compound; space group; case; theory; result
Zr3Fe2Cu; P4/mmm; -; r²SCAN; "spectral reflectance at 589 nm 54.14 %; refractive index at 589 nm 3.389; optical constant k at λ = 589 nm 3.208; refractive index at 193 nm 1.094; optical constant k at λ = 193 nm 2.566"
cubic La6Ga2NO; Fm-3m; neutral La_i, 30-atom cell, from the pure elements; r²SCAN; energy of formation 3.1 eV
tetragonal CaIr2Ge2; I4/mmm; Ru_Ir, 1 in 10; GGA-PBEsol; mean density of states in a window of roughly ±0.4 eV centred on EF 0.323 states/eV per atom
rhombohedral CuInO3; R3m; (11-20) surface plane, 5.1 Å film; r2SCAN+D4; IP 5.9 eV
ZrNH; F-43m; -; GGA-PBEsol; computed energy band gap 1.6 eV
Mg3RhAg2; -; (101)-oriented film, about 9 Å thick (on the ordered crystal's own axes); HSE; workfunction 3.8 eV
Ca6SnSiO2; Pmma; -; SevenNet-l3i5+D3(BJ) (machine-learned potential); bulk modulus K 72 GPa
CrB-type ScGa; -; (100) surface plane, 11.9 Å film; r2SCAN+SOC; workfunction 3.7 eV